First-principles data

gaseous MoCl5(OMe2) (name: pentachloro(dimethyl ether)molybdenum) was studied in ωB97M-V//ωB97X-D3(BJ), where its Mo 4d weight in the hole orbital created by vertical ionization equals 59 %, its Cl 3p weight in the hole orbital created by vertical ionization equals 37 % and its hole-orbital RMS radius (vertical ionisation) equals 1.7 Å.

A substitutional Be impurity at the Ta site (Be(Ta)) in B-Ta2O5 was studied in r2SCAN with HSE06 band edges (remark: the host's gap is unsure; the carriers probably lie mostly on the host's atoms), where its (3+/2+) level relative to the valence band maximum equals 0.80 eV and its (3+/2+) level's depth below the conduction band minimum equals 3.94 eV.

Interstitial F next to interstitial F (F(i)–F(i)) in 4H-SiC (4H polytype, charge -1, spin 1/2, about Cs symmetry, nucleus: C with 4 Si at 1.85 to 1.89 Å, 2.65 Å from the atom with the most spin, mean of 2 alike) was studied in r2SCAN on HSE06 geometries (remark: this charge is never the stable one; in a test radical the isotropic part was over 25% off the all-electron value), where its ¹³C isotropic hyperfine parameter a_iso equals 29.9 MHz and its dipolar ¹³C hyperfine coupling constant T (A∥ = a_iso + 2T) equals 3.77 MHz.

Within DFT-r2SCAN, a peroxide O-O bond arising from self-trapping of holes (net charge +2) in amorphous In-Ga-Zn-O with [In]:[Ga]:[Zn] = 2:1:1 (charge +2, as a peroxide ion, with O bonded to Ga at 1.98 Å, In at 2.23 Å, and O bonded to Zn at 2.10 Å, In at 2.14 Å) (remark: a learned potential made the glass) is found to have an O–O bond distance of 1.479 Å, a highest local vibrational mode frequency of the defect (harmonic, frozen host) of 874 cm^-1 and an avg. Bader charge per atom of that O of -0.70 e.

the exit-channel complex of the gas-phase RuF5 + AlCl3 → RuClF4 + AlCl2F ligand exchange (quartet state) was studied in PW6B95-D3(BJ)//ωB97X-D3(BJ) (remark: not checked against measurements; spin-contaminated), where its enthalpy minus the summed enthalpies of the isolated reactants, all at 298 K equals -270.0 kJ/mol.

the N_O defect in a-In-Ga-O (In/Ga = 1/2) (net defect charge -1, nitrogen as nitride, bound to gallium at 1.86 Å and to three indium atoms at 2.09, 2.21 and 2.27 Å) was studied in DFT-r2SCAN (remark: a learned potential made the glass), where its highest local vibrational mode frequency of the defect (harmonic, frozen host) equals 700 cm^-1 and its Bader effective charge of that N equals -1.54 e.

Pt2Al3 in P-3m1 was studied in r2SCAN + SOC + Boltzmann transport (remark: the same calculation in r2SCAN missed its lab check), where its ρph along the a axis at 373 K equals 7.25 uOhm cm, its electrical resistivity due to phonon scattering at 373 K, current along c equals 14.8 uOhm cm and its direction-averaged phonon-limited resistivity at 373 K equals 8.74 uOhm cm.

Interstitial F (F(i)) in TiSi in Pnma was studied in DFT-PBEsol (remark: not checked against measurements), where its formation energy above that of the most favorable F site, at the Ti-rich extreme where the formation energy of a native defect falls to zero equals 2.69 eV, its formation energy above that of the most favorable F site, at the Si-rich extreme where the formation energy of a native defect falls to zero equals 0.64 eV and its ΔEf relative to the most stable F site (midpoint chemical potentials) equals 1.02 eV.